Simulation summary

According to DFT-r2SCAN, Y4C2F (Imma) has an electrical resistivity of a square nanowire 8 nm wide at room temperature (r2SCAN, with any SOC correction) of 59.3 micro-ohm cm, an electron Drude lifetime τD at room temperature from r2SCAN, with spin–orbit correction if any of 11.9 fs, a Ziman resistivity ρe-ph at T = 77 K (r²SCAN plus SOC correction, if any) of 6.03 micro-ohm cm, an unscreened plasma frequency ωp from the r²SCAN functional of 2.86 eV, a phonon-limited TCR at room temperature (r2SCAN, including any SOC correction) of 0.401 % per K and a resistivity along the most resistive direction divided by that along the least resistive (r²SCAN, any spin-orbit correction included) of 1.67.
According to DFT-r2SCAN, TiGeSi (C2/c) has an electrical resistivity of a square nanowire 8 nm wide at room temperature (r2SCAN, with any SOC correction) of 25.7 micro-ohm cm, an electron Drude lifetime τD at room temperature from r2SCAN, with spin–orbit correction if any of 13.8 fs, a Ziman resistivity ρe-ph at T = 77 K (r²SCAN plus SOC correction, if any) of 1.27 micro-ohm cm, a r2SCAN plasma energy including any spin-orbit correction of 5.18 eV, a phonon-limited TCR at room temperature (r2SCAN, including any SOC correction) of 0.397 % per K and a maximum-to-minimum directional resistivity ratio of 1.15.
At the DFT-r2SCAN level, Y2Zn16In (R3m) shows an electrical resistivity of a square nanowire 8 nm wide at room temperature (r2SCAN, with any SOC correction) of 33.9 micro-ohm cm, an electron Drude lifetime τD at room temperature from r2SCAN, with spin–orbit correction if any of 15.9 fs, a Ziman resistivity ρe-ph at T = 77 K of 2.77 micro-ohm cm, a r2SCAN plasma energy including any spin-orbit correction of 4.41 eV, a phonon-limited TCR at room temperature (r2SCAN, including any SOC correction) of 0.354 % per K and a resistivity along the most resistive direction divided by that along the least resistive (r²SCAN, any spin-orbit correction included) of 1.32.
At the DFT-r2SCAN level, YZrNbB6 (P6mm) (spin-orbit: if heavy) shows an electrical resistivity of a square nanowire 8 nm wide at room temperature (r2SCAN, with any SOC correction) of 30.2 micro-ohm cm.
At the DFT-r2SCAN level, Y3Cu2Al7 (R-3m) shows an electrical resistivity of a square nanowire 8 nm wide at room temperature (r2SCAN, with any SOC correction) of 38.6 micro-ohm cm, an electron Drude lifetime τD at room temperature from r2SCAN, with spin–orbit correction if any of 15.4 fs, a Ziman resistivity ρe-ph at T = 77 K (r²SCAN plus SOC correction, if any) of 2.90 micro-ohm cm, an unscreened plasma frequency ωp from the r²SCAN functional of 3.81 eV, a phonon-limited TCR at room temperature (r2SCAN, including any SOC correction) of 0.378 % per K and a resistivity along the most resistive direction divided by that along the least resistive (r²SCAN, any spin-orbit correction included) of 1.26.
At the DFT-r2SCAN level, Na4Ag3Al10Si4 (I4/mmm) (spin-orbit: if heavy) shows an electrical resistivity of a square nanowire 8 nm wide at room temperature (r2SCAN, with any SOC correction) of 29.2 micro-ohm cm.
According to DFT-r2SCAN, Sc2GaAl5 (P4/mmm) (spin-orbit: if heavy) has an electrical resistivity of a square nanowire 8 nm wide at room temperature (r2SCAN, with any SOC correction) of 27.2 micro-ohm cm.
At the DFT-r2SCAN level, Sc4N3 (C2/m) (spin-orbit: if heavy) shows an electrical resistivity of a square nanowire 8 nm wide at room temperature (r2SCAN, with any SOC correction) of 27.7 micro-ohm cm.
According to DFT-r2SCAN, Ti2AlC (P63/mmc) has an electrical resistivity of a square nanowire 8 nm wide at room temperature (r2SCAN, with any SOC correction) of 19.0 micro-ohm cm, an electron Drude lifetime τD at room temperature from r2SCAN, with spin–orbit correction if any of 24.0 fs, a Ziman resistivity ρe-ph at T = 77 K of 1.14 micro-ohm cm, a r2SCAN plasma energy including any spin-orbit correction of 3.48 eV, a phonon-limited TCR at room temperature (r2SCAN, including any SOC correction) of 0.442 % per K and a resistivity along the most resistive direction divided by that along the least resistive (r²SCAN, any spin-orbit correction included) of 11.71.
At the DFT-r2SCAN level, Ti4CN3 (R-3m) shows an electrical resistivity of a square nanowire 8 nm wide at room temperature (r2SCAN, with any SOC correction) of 26.9 micro-ohm cm, an electron Drude lifetime τD at room temperature from r2SCAN, with spin–orbit correction if any of 6.7 fs, a Ziman resistivity ρe-ph at T = 77 K (r²SCAN plus SOC correction, if any) of 1.18 micro-ohm cm, a r2SCAN plasma energy including any spin-orbit correction of 6.33 eV, a phonon-limited TCR at room temperature (r2SCAN, including any SOC correction) of 0.454 % per K and a maximum-to-minimum directional resistivity ratio of 1.21.
At the DFT-r2SCAN level, Pd2Al (Fm-3m) (spin-orbit: if heavy) shows an electrical resistivity of a square nanowire 8 nm wide at room temperature (r2SCAN, with any SOC correction) of 24.7 micro-ohm cm.
At the DFT-r2SCAN level, Mg8CuAg2In3 (P4/mmm) (spin-orbit: if heavy) shows an electrical resistivity of a square nanowire 8 nm wide at room temperature (r2SCAN, with any SOC correction) of 12.6 micro-ohm cm.
According to DFT-r2SCAN, La2ZnGeC6 (P-6m2) (spin-orbit: if heavy) has an electrical resistivity of a square nanowire 8 nm wide at room temperature (r2SCAN, with any SOC correction) of 40.1 micro-ohm cm.
At the DFT-r2SCAN level, Ti2SiC MAX phase (spin-orbit: if heavy) shows an electrical resistivity of a square nanowire 8 nm wide at room temperature (r2SCAN, with any SOC correction) of 26.8 micro-ohm cm.
At the DFT-r2SCAN level, Ti4ZnC3 (P63/mmc) (spin-orbit: if heavy) shows an electrical resistivity of a square nanowire 8 nm wide at room temperature (r2SCAN, with any SOC correction) of 34.2 micro-ohm cm.
According to DFT-r2SCAN, ScZr3N4 (Pm-3m) (spin-orbit: if heavy) has an electrical resistivity of a square nanowire 8 nm wide at room temperature (r2SCAN, with any SOC correction) of 20.2 micro-ohm cm.
At the DFT-r2SCAN level, Co3Ge2Si (P-6) (spin-orbit: if heavy) shows an electrical resistivity of a square nanowire 8 nm wide at room temperature (r2SCAN, with any SOC correction) of 4.2 micro-ohm cm.
At the DFT-r2SCAN level, Y3Se4 (Cmmm) (spin-orbit: if heavy) shows an electrical resistivity of a square nanowire 8 nm wide at room temperature (r2SCAN, with any SOC correction) of 56.7 micro-ohm cm.
According to DFT-r2SCAN, Sc4GaO (Cmcm) has an electrical resistivity of a square nanowire 8 nm wide at room temperature (r2SCAN, with any SOC correction) of 103.6 micro-ohm cm, an electron Drude lifetime τD at room temperature from r2SCAN, with spin–orbit correction if any of 8.9 fs, a Ziman resistivity ρe-ph at T = 77 K of 16.55 micro-ohm cm, a r2SCAN plasma energy including any spin-orbit correction of 2.36 eV, a phonon-limited TCR at room temperature (r2SCAN, including any SOC correction) of 0.368 % per K and a resistivity along the most resistive direction divided by that along the least resistive (r²SCAN, any spin-orbit correction included) of 1.85.
According to DFT-r2SCAN, Y4ZrRuRhN (C2) (spin-orbit: if heavy) has an electrical resistivity of a square nanowire 8 nm wide at room temperature (r2SCAN, with any SOC correction) of 167.8 micro-ohm cm.
At the DFT-r2SCAN level, ScZr2B2N2 (R-3m) (spin-orbit: if heavy) shows an electrical resistivity of a square nanowire 8 nm wide at room temperature (r2SCAN, with any SOC correction) of 27.3 micro-ohm cm.
According to DFT-r2SCAN, Y4Ga2N (I4/mmm) has an electrical resistivity of a square nanowire 8 nm wide at room temperature (r2SCAN, with any SOC correction) of 104.3 micro-ohm cm, an electron Drude lifetime τD at room temperature from r2SCAN, with spin–orbit correction if any of 12.7 fs, a Ziman resistivity ρe-ph at T = 77 K of 15.16 micro-ohm cm, a r2SCAN plasma energy including any spin-orbit correction of 2.23 eV, a phonon-limited TCR at room temperature (r2SCAN, including any SOC correction) of 0.351 % per K and a resistivity along the most resistive direction divided by that along the least resistive (r²SCAN, any spin-orbit correction included) of 1.59.
According to DFT-r2SCAN, MoTcB4 (Pmmn) (spin-orbit: if heavy) has an electrical resistivity of a square nanowire 8 nm wide at room temperature (r2SCAN, with any SOC correction) of 9.7 micro-ohm cm.
According to DFT-r2SCAN, Sc3GaO (Pm-3m) (spin-orbit: if heavy) has an electrical resistivity of a square nanowire 8 nm wide at room temperature (r2SCAN, with any SOC correction) of 49.3 micro-ohm cm.
According to DFT-r2SCAN, YSc4N4 (I4/m) (spin-orbit: if heavy) has an electrical resistivity of a square nanowire 8 nm wide at room temperature (r2SCAN, with any SOC correction) of 49.1 micro-ohm cm.
At the DFT-r2SCAN level, Ni4Si3P (Pm) (spin-orbit: if heavy) shows an electrical resistivity of a square nanowire 8 nm wide at room temperature (r2SCAN, with any SOC correction) of 23.5 micro-ohm cm.
At the DFT-r2SCAN level, Mg3B5C (P-62m) shows an electrical resistivity of a square nanowire 8 nm wide at room temperature (r2SCAN, with any SOC correction) of 17.6 micro-ohm cm, an electron Drude lifetime τD at room temperature from r2SCAN, with spin–orbit correction if any of 28.6 fs, a Ziman resistivity ρe-ph at T = 77 K (r²SCAN plus SOC correction, if any) of 0.09 micro-ohm cm, a r2SCAN plasma energy including any spin-orbit correction of 5.58 eV, a phonon-limited TCR at room temperature (r2SCAN, including any SOC correction) of 0.678 % per K and a resistivity along the most resistive direction divided by that along the least resistive (r²SCAN, any spin-orbit correction included) of 2.25.
At the DFT-r2SCAN level, Ti3MoC4 (R-3m) (spin-orbit: if heavy) shows an electrical resistivity of a square nanowire 8 nm wide at room temperature (r2SCAN, with any SOC correction) of 67.7 micro-ohm cm.
According to DFT-r2SCAN, LiCoPd2Be14 (P3m1) (spin-orbit: if heavy) has an electrical resistivity of a square nanowire 8 nm wide at room temperature (r2SCAN, with any SOC correction) of 31.3 micro-ohm cm.
At the DFT-r2SCAN level, Ni2Cu4Ga6Al3 (P4/mmm) (spin-orbit: if heavy) shows an electrical resistivity of a square nanowire 8 nm wide at room temperature (r2SCAN, with any SOC correction) of 16.8 micro-ohm cm.
At the DFT-r2SCAN level, La4NdRu4As2P2O6 (I4/mmm) (spin-orbit: if heavy) shows an electrical resistivity of a square nanowire 8 nm wide at room temperature (r2SCAN, with any SOC correction) of 40.0 micro-ohm cm.
At the DFT-r2SCAN level, ScVC2 (Pnma) shows an electrical resistivity of a square nanowire 8 nm wide at room temperature (r2SCAN, with any SOC correction) of 50.4 micro-ohm cm, an electron Drude lifetime τD at room temperature from r2SCAN, with spin–orbit correction if any of 13.3 fs, a Ziman resistivity ρe-ph at T = 77 K (r²SCAN plus SOC correction, if any) of 1.71 micro-ohm cm, a r2SCAN plasma energy including any spin-orbit correction of 3.06 eV, a relative temperature coefficient of the electron-phonon resistivity, d(ln ρ)/dT, at room temperature of 0.506 % per K and a resistivity along the most resistive direction divided by that along the least resistive (r²SCAN, any spin-orbit correction included) of 1.41.